Simulation summary

Formula  Space group  System  Theory  Result
IrCo4Ni3  P3m1  (11-20) surface, 3.8 Å film  PBEsol+DMFT  largest long-lived d-shell local moment in the paramagnetic state 1.633 μ_B; maximum instantaneous local moment of a d shell 1.889 μ_B; quasiparticle mass renormalization 3.830
CoMnSb  Fm$\bar{3}$m  -  PBEsol+DMFT  largest long-lived d-shell local moment in the paramagnetic state 3.758 μ_B; maximum instantaneous local moment of a d shell 3.864 μ_B
MoCo4Pt  F-43m  Fe substituting for Mo, 1 in 4  PBEsol+DMFT  largest long-lived d-shell local moment in the paramagnetic state 2.469 μ_B; maximum instantaneous local moment of a d shell 2.763 μ_B
Heusler AlCo$_2$Ta  -  Sn on the Al site, site fraction 1/8  PBEsol+DMFT  largest long-lived d-shell local moment in the paramagnetic state 0.491 μ_B; maximum instantaneous local moment of a d shell 1.457 μ_B
Co$_5$Ir$_2$  C2/m  -  PBEsol+DMFT  largest long-lived d-shell local moment in the paramagnetic state 0.631 μ_B; maximum instantaneous local moment of a d shell 1.617 μ_B; quasiparticle mass renormalization 1.889
TiAgIn  -  (11-20) film, about 9 Å thick, with Hg for the outermost Ag  PBEsol+DMFT  largest long-lived d-shell local moment in the paramagnetic state 0.516 μ_B; maximum instantaneous local moment of a d shell 1.773 μ_B; quasiparticle mass renormalization 1.394
Al$_3$CoPd$_2$ (101)  P4/mmm  11.1 Å thick film  PBEsol+DMFT  largest long-lived d-shell local moment in the paramagnetic state 0.254 μ_B; maximum instantaneous local moment of a d shell 1.355 μ_B; quasiparticle mass renormalization 1.265
GeSi$_3$Ti$_4$  P2/m  As on the Si site (site 1 of 3), doped with 16.7% arsenic  PBEsol+DMFT  largest long-lived d-shell local moment in the paramagnetic state 0.132 μ_B; maximum instantaneous local moment of a d shell 1.610 μ_B